crystal; symmetry; functional; theoretical band gap [eV]; observed
beryllium aluminium oxide; Fd-3m; HSE06 hybrid DFT; 8.7; BeAl2O4 (Pnma): band gap = 9.0 eV (approximate value)
MoMn2As2; Cm; r²SCAN+rVV10; 0.0; -
YMoSe3; R32; r²SCAN+rVV10; 1.1; -
NiAs-type MgTe; P63/mmc; HSE06 hybrid DFT; 1.5; MgTe (zincblende, F-43m): band gap = 3.4 eV (direct, low temperature)
rutile-type calcium dichloride; -; HSE06 hybrid DFT; 6.9; CaCl2 (Pnnm): band gap = 10.5 eV (single crystal, XPS and quantum yield)
HfSn3O5; P2_1/c; r²SCAN+rVV10; 1.4; -
Gd2UHfO8; R-3m; r2SCAN meta-GGA; 0.9; -
GaSnTaO6; P4_2nm; r²SCAN+rVV10; 2.8; -